Calculated properties

At the PBEsol + non-self-consistent spin-orbit coupling on rescaled r2SCAN geometries level, a freestanding nanowire (growth direction [100], diameter 0.47 nm) of Al3Zr [I4/mmm, No. 139] (D0₂₃ structure, 4 atoms per repeat unit, composition Al3Zr, 300 K, current along the wire axis) (remark: not checked against measurements; functionals differ widely on its moments) shows a ballistic conductance at -0.2 eV relative to the Fermi level of 3.91 G₀, a ballistic conductance at -0.1 eV relative to the Fermi level of 3.12 G₀, a ballistic conductance at +0.1 eV relative to the Fermi level of 2.64 G₀ and a ballistic conductance at +0.2 eV relative to the Fermi level of 1.82 G₀.
At the r2SCAN on rescaled PBEsol geometries level, a free-standing 1.74 nm diameter [110] nanowire of CoAl [Pm-3m] (84 atoms per repeat, as Al42Co42, 300 K, current along the wire) (remark: not checked against measurements) shows a ballistic conductance of 11.8 G₀, a conductance per unit cross-section in the ballistic limit of 0.386 ×10¹⁵ S/m², a ballistic conductance per unit area normalised by its bulk value of 1.02, a conductivity normalised by its bulk value at the same constant τ of 0.621 and a relative contribution of the majority spin channel to the total ballistic conductance of 50 %.
At the r2SCAN on rescaled PBEsol geometries level, a free-standing 0.47 nm diameter [111] nanowire of Ni [Fm-3m] (10 atoms per repeat, 300 K, current along the wire) (remark: not checked against measurements; a lower magnetic state may have been missed; very sensitive to the Fermi level) shows a ballistic conductance at -0.2 eV relative to the Fermi level of 2.43 G₀, a ballistic conductance at -0.1 eV relative to the Fermi level of 1.88 G₀, a ballistic conductance at +0.1 eV relative to the Fermi level of 3.47 G₀ and a ballistic conductance at +0.2 eV relative to the Fermi level of 4.18 G₀.
At the RPBE on rescaled r2SCAN geometries level, a freestanding nanowire (growth direction [100], diameter 0.81 nm) of OsSi [Pm-3m, No. 221] (12-atom Os6Si6 repeat unit, axial transport at 300 K) (remark: not checked against measurements; functionals differ widely on its moments; its moments gain little, and may vanish with more k-points) shows a ballistic conductance of 6.21 G₀, a conductance per unit cross-section in the ballistic limit of 0.909 ×10¹⁵ S/m², a ballistic conductance per unit area normalised by its bulk value of 1.99 and a conductivity normalised by its bulk value at the same constant τ of 0.543.
According to PBEsol on rescaled r2SCAN geometries, a freestanding nanowire (growth direction [10-10], diameter 0.78 nm) of Ti [P63/mmc, No. 194] (temperature 300 K, axial current flow, 14 atoms in the 1D unit cell) (remark: not checked against measurements; partly reconstructed from the ideal cut; a lower magnetic state may have been missed; functionals differ widely on its moments) has a ballistic conductance at -0.2 eV relative to the Fermi level of 7.37 G₀, a ballistic conductance at -0.1 eV relative to the Fermi level of 5.99 G₀, a ballistic conductance at +0.1 eV relative to the Fermi level of 5.15 G₀ and a ballistic conductance at +0.2 eV relative to the Fermi level of 5.80 G₀.
At the PBEsol on rescaled r2SCAN geometries level, a free-standing 0.46 nm diameter [2-1-10] nanowire of Ni2Al3 [P-3m1] (5 atoms per repeat, as Al3Ni2, 300 K, current along the wire) (remark: not checked against measurements) shows a ballistic conductance of 3.00 G₀, a conductance per unit cross-section in the ballistic limit of 1.38 ×10¹⁵ S/m², a ballistic conductance per unit area normalised by its bulk value of 2.31 and a conductivity normalised by its bulk value at the same constant τ of 2.64.
According to DFT-r2SCAN, a freestanding nanowire (growth direction [100], diameter 1.32 nm) of ZrSi2 [Cmcm, No. 63] (30-atom Zr10Si20 repeat unit, axial transport at 300 K) (remark: not checked against measurements; partly reconstructed from the ideal cut) has a ballistic conductance at -0.2 eV relative to the Fermi level of 5.05 G₀, a ballistic conductance at -0.1 eV relative to the Fermi level of 3.14 G₀, a ballistic conductance at +0.1 eV relative to the Fermi level of 4.59 G₀ and a ballistic conductance at +0.2 eV relative to the Fermi level of 5.71 G₀.
At the RPBE on rescaled r2SCAN geometries level, a free-standing 0.82 nm diameter [10-10] nanowire of NbSi2 [P6222] (30 atoms per repeat, as Nb10Si20, 300 K, current along the wire) (remark: not checked against measurements; its moments gain little, and may vanish with more k-points) shows a ballistic conductance at -0.2 eV relative to the Fermi level of 3.44 G₀, a ballistic conductance at -0.1 eV relative to the Fermi level of 3.19 G₀, a ballistic conductance at +0.1 eV relative to the Fermi level of 3.06 G₀ and a ballistic conductance at +0.2 eV relative to the Fermi level of 2.33 G₀.
At the PBEsol on rescaled r2SCAN geometries level, a freestanding nanowire (growth direction [2-1-10], diameter 0.76 nm) of Pt2Al3 [P-3m1, No. 164] (12-atom Al7Pt5 repeat unit, axial transport at 300 K) (remark: not checked against measurements) shows a ballistic conductance at -0.2 eV relative to the Fermi level of 3.51 G₀, a ballistic conductance at -0.1 eV relative to the Fermi level of 2.49 G₀, a ballistic conductance at +0.1 eV relative to the Fermi level of 4.43 G₀ and a ballistic conductance at +0.2 eV relative to the Fermi level of 3.59 G₀.
At the DFT-r2SCAN level, a free-standing 0.58 nm diameter [001] nanowire of HfSi2 [Cmcm] (6 atoms per repeat, as Hf2Si4, 300 K, current along the wire) (remark: not checked against measurements; its moments are unsure; another spin state competes) shows a ballistic conductance at -0.2 eV relative to the Fermi level of 2.93 G₀, a ballistic conductance at -0.1 eV relative to the Fermi level of 2.09 G₀, a ballistic conductance at +0.1 eV relative to the Fermi level of 2.71 G₀ and a ballistic conductance at +0.2 eV relative to the Fermi level of 3.92 G₀.
At the DFT-r2SCAN level, a freestanding nanowire (growth direction [0001], diameter 0.46 nm) of Ta2N [P-3m1, No. 164] (6-atom Ta4N2 repeat unit, axial transport at 300 K) (remark: not checked against measurements; magnetic here, unlike the bulk, perhaps spuriously; another spin state competes) shows a ballistic conductance at -0.2 eV relative to the Fermi level of 1.09 G₀, a ballistic conductance at -0.1 eV relative to the Fermi level of 1.71 G₀, a ballistic conductance at +0.1 eV relative to the Fermi level of 1.49 G₀ and a ballistic conductance at +0.2 eV relative to the Fermi level of 1.30 G₀.
According to PBEsol + non-self-consistent spin-orbit coupling on rescaled r2SCAN geometries, a free-standing 0.63 nm diameter [111] nanowire of Nb3Al [Pm-3n] (16 atoms per repeat, as Al4Nb12, 300 K, current along the wire) (remark: not checked against measurements; partly reconstructed from the ideal cut; functionals differ widely on its moments; its moments gain little, and may vanish with more k-points; gapped, so only thermal carriers conduct and the value is very unsure) has a ballistic conductance of 0.415 G₀, a conductance per unit cross-section in the ballistic limit of 0.104 ×10¹⁵ S/m², a ballistic conductance per unit area normalised by its bulk value of 0.110 and a conductivity normalised by its bulk value at the same constant τ of 0.0462.
At the PBEsol on rescaled r2SCAN geometries level, a freestanding nanowire (growth direction [001], diameter 1.28 nm) of TiSi2 [Fddd, No. 70] (a shortest and c longest, Ti26Si52 per period, 78 atoms in total, 300 K, current parallel to the wire) (remark: not checked against measurements; partly reconstructed from the ideal cut; functionals differ widely on its moments; very sensitive to the Fermi level) shows a ballistic conductance of 1.22 G₀, a conductance per unit cross-section in the ballistic limit of 0.0745 ×10¹⁵ S/m², a ballistic conductance per unit area normalised by its bulk value of 0.138, a conductivity normalised by its bulk value at the same constant τ of 0.0183 and a ballistic conductance fraction max(G↑, G↓)/(G↑ + G↓) of 51 %.
At the DFT-r2SCAN level, a freestanding nanowire (growth direction [110], diameter 0.78 nm) of W2N [I41/amd, No. 141] (24-atom W16N8 repeat unit, axial transport at 300 K) (remark: not checked against measurements; partly reconstructed from the ideal cut; magnetic here, unlike the bulk, perhaps spuriously; functionals differ widely on its moments; its moments gain little, and may vanish with more k-points) shows a ballistic conductance of 1.46 G₀, a conductance per unit cross-section in the ballistic limit of 0.237 ×10¹⁵ S/m², a ballistic conductance per unit area normalised by its bulk value of 0.272, a conductivity normalised by its bulk value at the same constant τ of 0.0954 and a relative contribution of the majority spin channel to the total ballistic conductance of 63 %.
At the DFT-r2SCAN level, a freestanding nanowire (growth direction [2-1-10], diameter 0.96 nm) of Pd2Si [P-62m, No. 189] (33-atom Pd22Si11 repeat unit, axial transport at 300 K) (remark: not checked against measurements; partly reconstructed from the ideal cut) shows a ballistic conductance of 3.35 G₀, a conductance per unit cross-section in the ballistic limit of 0.360 ×10¹⁵ S/m², a ballistic conductance per unit area normalised by its bulk value of 1.01 and a conductivity normalised by its bulk value at the same constant τ of 0.382.
At the DFT-r2SCAN level, a freestanding nanowire (growth direction [2-1-10], diameter 0.95 nm) of Al3Ir [P63/mmc, No. 194] (20-atom Al15Ir5 repeat unit, axial transport at 300 K) (remark: not checked against measurements; another spin state competes) shows a ballistic conductance at -0.2 eV relative to the Fermi level of 3.46 G₀, a ballistic conductance at -0.1 eV relative to the Fermi level of 3.94 G₀, a ballistic conductance at +0.1 eV relative to the Fermi level of 3.76 G₀ and a ballistic conductance at +0.2 eV relative to the Fermi level of 3.21 G₀.
At the RPBE on rescaled r2SCAN geometries level, a free-standing 1.28 nm diameter [110] nanowire of Al3Hf [I4/mmm] (D022 structure, 42 atoms per repeat, as Al31Hf11, 300 K, current along the wire) (remark: not checked against measurements) shows a ballistic conductance at -0.2 eV relative to the Fermi level of 5.08 G₀, a ballistic conductance at -0.1 eV relative to the Fermi level of 5.28 G₀, a ballistic conductance at +0.1 eV relative to the Fermi level of 6.29 G₀ and a ballistic conductance at +0.2 eV relative to the Fermi level of 7.25 G₀.
According to PBEsol on rescaled r2SCAN geometries, a freestanding nanowire (growth direction [10-10], diameter 0.97 nm) of TaSi2 [P6222, No. 180] (42-atom Ta14Si28 repeat unit, axial transport at 300 K) (remark: not checked against measurements; partly reconstructed from the ideal cut) has a ballistic conductance of 3.01 G₀, a conductance per unit cross-section in the ballistic limit of 0.321 ×10¹⁵ S/m², a ballistic conductance per unit area normalised by its bulk value of 0.893 and a conductivity normalised by its bulk value at the same constant τ of 0.512.
According to DFT-r2SCAN, a freestanding nanowire (growth direction [010], diameter 2.04 nm) of NiSi [Pnma, No. 62] (92-atom Ni46Si46 repeat unit, axial transport at 300 K) (remark: not checked against measurements) has a ballistic conductance of 18.1 G₀, a conductance per unit cross-section in the ballistic limit of 0.428 ×10¹⁵ S/m², a ballistic conductance per unit area normalised by its bulk value of 0.755 and a conductivity normalised by its bulk value at the same constant τ of 0.334.
According to PBEsol on rescaled r2SCAN geometries, a freestanding nanowire (growth direction [0001], diameter 2.05 nm) of MoP [P-6m2, No. 187] (73-atom Mo37P36 repeat unit, axial transport at 300 K) (remark: not checked against measurements; functionals differ widely on its moments; its moments gain little, and may vanish with more k-points) has a ballistic conductance of 17.5 G₀, a conductance per unit cross-section in the ballistic limit of 0.415 ×10¹⁵ S/m², a ballistic conductance per unit area normalised by its bulk value of 0.548 and a conductivity normalised by its bulk value at the same constant τ of 0.253.
At the DFT-r2SCAN level, a freestanding nanowire (growth direction [100], diameter 2.04 nm) of MoSi2 [I4/mmm, No. 139] (78-atom Mo26Si52 repeat unit, axial transport at 300 K) (remark: not checked against measurements; magnetic here, unlike the bulk, perhaps spuriously; functionals differ widely on its moments; its moments gain little, and may vanish with more k-points) shows a ballistic conductance of 9.64 G₀, a conductance per unit cross-section in the ballistic limit of 0.229 ×10¹⁵ S/m², a ballistic conductance per unit area normalised by its bulk value of 2.12, a conductivity normalised by its bulk value at the same constant τ of 1.06 and a relative contribution of the majority spin channel to the total ballistic conductance of 43 %.
According to DFT-r2SCAN, a freestanding nanowire (growth direction [001], diameter 0.64 nm) of Ni2Si [Pnma, No. 62] (21-atom Ni14Si7 repeat unit, axial transport at 300 K) (remark: not checked against measurements; magnetic here, unlike the bulk, perhaps spuriously; functionals differ widely on its moments; another spin state competes; another spin state is nearly tied, and may conduct very differently) has a ballistic conductance of 2.17 G₀, a conductance per unit cross-section in the ballistic limit of 0.527 ×10¹⁵ S/m², a ballistic conductance per unit area normalised by its bulk value of 0.873, a conductivity normalised by its bulk value at the same constant τ of 0.687 and a relative contribution of the majority spin channel to the total ballistic conductance of 61 %.
At the PBEsol on rescaled r2SCAN geometries level, a freestanding nanowire (growth direction [010], diameter 1.36 nm) of TiSi [Pnma, No. 62] (36-atom Ti18Si18 repeat unit, axial transport at 300 K) (remark: not checked against measurements; functionals differ widely on its moments) shows a ballistic conductance of 4.02 G₀, a conductance per unit cross-section in the ballistic limit of 0.215 ×10¹⁵ S/m², a ballistic conductance per unit area normalised by its bulk value of 0.818, a conductivity normalised by its bulk value at the same constant τ of 0.281 and a relative contribution of the majority spin channel to the total ballistic conductance of 53 %.
At the RPBE on rescaled r2SCAN geometries level, a freestanding nanowire (growth direction [100], diameter 2.33 nm) of NiAl [Pm-3m, No. 221] (104-atom Al52Ni52 repeat unit, axial transport at 300 K) (remark: not checked against measurements) shows a ballistic conductance at -0.2 eV relative to the Fermi level of 43.9 G₀, a ballistic conductance at -0.1 eV relative to the Fermi level of 44.1 G₀, a ballistic conductance at +0.1 eV relative to the Fermi level of 40.9 G₀ and a ballistic conductance at +0.2 eV relative to the Fermi level of 41.4 G₀.